Formula; Space group; Case; Functional; Remark; Result
rock-salt InAs; Fm3̄m; -; DFT-PBEsol; -; "DOS within ~0.2 eV of EF 0.606 states/eV per atom; mean magnitude of the group velocity on the Fermi surface 8.295 10⁵ m/s"
LuIn₃; Pm3̄m; -; DFT-PBEsol; -; "DOS within ~0.2 eV of EF 0.421 states/eV per atom; Hill-averaged shear modulus GH 28.50 GPa; VRH-averaged elastic modulus E 74.28 GPa; stiffness matrix element C11 97.79 GPa; stiffness matrix element C12 45.49 GPa; stiffness matrix element C44 30.18 GPa"
cubic Laves phase NbCr₂; -; -; PBE+SOC; -; DOS within ~0.2 eV of EF 1.090 states/eV per atom
Al₂B₂N₃As; R3m; under an applied pressure of 1 GPa; PBE+D3(BJ); -; DOS within ~0.2 eV of EF 0.097 states/eV per atom
WSiC₂; Pmn2₁; biaxially strained by +2.25% in the (010) plane; DFT (LDA); -; DOS within ~0.2 eV of EF 0.431 states/eV per atom
PtGe₃Se₃Te; P4/mmm; -; DFT (LDA); doubtful; DOS within ~0.2 eV of EF 0.255 states/eV per atom
ordered Ge₀.₇₅Sn₀.₂₅; R3m; -; DFT-PBE; doubtful; DOS within ~0.2 eV of EF 0.075 states/eV per atom
HfZrTaO₆; P3m1; sheared by +2.25% between the [112̄0] and [0001] axes; DFT-PBE; -; "DOS within ~0.2 eV of EF 0.676 states/eV per atom; elastic strain energy 1.867 meV/atom; shear stress component 2.600 GPa"
VZr; Pm3̄m; -; SCAN; not the ground state; "DOS within ~0.2 eV of EF 0.637 states/eV per atom; mean magnitude of the group velocity on the Fermi surface 4.827 10⁵ m/s; spin polarisation in the vicinity of the Fermi level -55.24 %; highest spin magnetic moment among all atomic sites 1.992 Bohr magnetons"
TaW; Cmmm; [010] axis strained by +3%, remaining dimensions unchanged; PW91; -; "DOS within ~0.2 eV of EF 0.761 states/eV per atom; mean magnitude of the group velocity on the Fermi surface 6.324 10⁵ m/s"
Ni₂GaAs; Pmn2₁; [010] axis strained by +2%, remaining dimensions unchanged; DFT-PBE; -; "DOS within ~0.2 eV of EF 0.397 states/eV per atom; elastic strain energy 2.894 meV/atom; longitudinal stress in uniaxial tension (+) or compression (−) 3.481 GPa"
rutile WO₂; P4₂/mnm; -; SCAN; -; DOS within ~0.2 eV of EF 0.225 states/eV per atom